* Sn2SrSe3, (010) slab, film thickness ~11 Å, plane indexed on the ordered lattice: WC CBM depth below vacuum 3.68 eV
* NbVO4 in Pbcn, (010) face, t_film = 17.2 Å: HSE06 (remark: doubtful: the cells may differ in a second way, such as a distortion that only some of them made, so their differences needn't come from the stated change) CBM depth below vacuum 3.85 eV
* AgNaN2O4 in Fdd2, (100) face, t_film = 9.6 Å: HSE06 CBM depth below vacuum 2.82 eV
* Zn2Cd3MgS6 in P31m, (10-10) face, t_film = 17.9 Å: HSE12 CBM depth below vacuum 3.63 eV
* Rb2PBr5 in I4mm, (100) face, t_film = 15.4 Å: HSE06 CBM depth below vacuum 3.02 eV
* Al3BNP3 in Cm, (010) face, t_film = 7.0 Å: HSE12 CBM depth below vacuum 3.84 eV
* SnB2O3F2 in P31m, freestanding sheet, 1 ML: HISS (remark: doubtful) CBM depth below vacuum 6.44 eV
* ScSb5Se6Te3, freestanding sheet: PBEsol (remark: doubtful) CBM depth below vacuum 3.95 eV